Computed values

PBE predicts that hexagonal O1 Ti1 (space group P-6m2) (remark: doubtful) has a D(E) averaged from about 0.2 eV below to about 0.2 eV above E_F of 0.033 states/eV per atom. PBEsol predicts that fluorite-type CoSi2 (space group Fm-3m) (+2% uniaxial strain along [110]) has a D(E) averaged from about 0.2 eV below to about 0.2 eV above E_F of 0.345 states/eV per atom, an average band velocity magnitude at E_F of 7.381 10⁵ m/s, a polarization-averaged intraband plasma energy of 6.412 eV, a product of resistivity and electron mean free path, averaged over directions of 9.281 10⁻¹⁶ Ω m², an energy difference ΔE with respect to the unstrained lattice of 3.609 meV per atom and an applied uniaxial stress (σ > 0 for tension) of 4.640 GPa. When unstrained CoSi2 (Fm-3m) is measured, the plasma energy is 5.8 eV (optical). r2SCAN+SOC predicts that Cu3Pt (space group Fm-3m) has a D(E) averaged from about 0.2 eV below to about 0.2 eV above E_F of 0.311 states/eV per atom and an average band velocity magnitude at E_F of 7.300 10⁵ m/s. PBEsol gives kotulskite (PdTe) (space group P6_3/mmc) (uniaxially strained by -3.6% along [0001]) a D(E) averaged from about 0.2 eV below to about 0.2 eV above E_F of 0.506 states/eV per atom, an average band velocity magnitude at E_F of 6.170 10⁵ m/s, a polarization-averaged intraband plasma energy of 6.354 eV, a ħω_p,ab of 5.878 eV, a c-axis Drude plasma frequency of 7.213 eV and a product of resistivity and electron mean free path, averaged over directions of 9.078 10⁻¹⁶ Ω m². LDA gives tetragonal Ta1 W2 (space group I4/mmm) a D(E) averaged from about 0.2 eV below to about 0.2 eV above E_F of 0.363 states/eV per atom and an average band velocity magnitude at E_F of 8.629 10⁵ m/s. LDA gives trigonal C2 Hf1 W1 (space group P-3m1) (same cell size and shape as HfTaC2) a D(E) averaged from about 0.2 eV below to about 0.2 eV above E_F of 0.417 states/eV per atom and an average band velocity magnitude at E_F of 3.731 10⁵ m/s. PBEsol predicts that tetragonal Mo2 N1 (space group P4_2/mnm) has a D(E) averaged from about 0.2 eV below to about 0.2 eV above E_F of 0.705 states/eV per atom. LDA predicts that Zr2InN (space group P63/mmc) has a D(E) averaged from about 0.2 eV below to about 0.2 eV above E_F of 0.416 states/eV per atom.